We ran vdW-DF-C09 on rock salt CdSe and found that its Fermi-surface average of vF is 4.247 10⁵ m/s and its energy relative to wurtzite is 8.58 meV/atom.
We ran DFT (PBE) on L12 Ni3Si (-0.8% uniaxial strain along [111]) and found that its Fermi-surface average of vF is 1.622 10⁵ m/s, its strain-induced change in total energy is 0.714 meV/atom and its longitudinal stress in uniaxial tension (+) or compression (−) is -2.643 GPa.
When AgRu3 [No. 123] is calculated with DFT (PBE) (remark: doubtful), the Fermi-surface average of vF is 3.721 10⁵ m/s.
When AgCuSn2 [No. 25] (on the lattice of AgCuAl2) is calculated with DFT (PBEsol) (remark: doubtful), the Fermi-surface average of vF is 10.43 10⁵ m/s.
We ran DFT (r2SCAN) on RuNi [P4/mmm] (remark: doubtful) and found that its Fermi-surface average of vF is 4.039 10⁵ m/s.
When TiFe [Pm-3m] (on the lattice of TiRu) is calculated with WC, the Fermi-surface average of vF is 3.837 10⁵ m/s and the maximum spin magnetic moment on a single atom is 0.000 μB.
We ran DFT (PBE) on B2 AlCo [No. 221] (+2.25% uniaxial strain along [110], other dimensions held) (remark: doubtful) and found that its Fermi-surface average of vF is 2.759 10⁵ m/s.
We ran DFT (r2SCAN) on TiCd [P4/nmm] (remark: doubtful) and found that its Fermi-surface average of vF is 3.889 10⁵ m/s.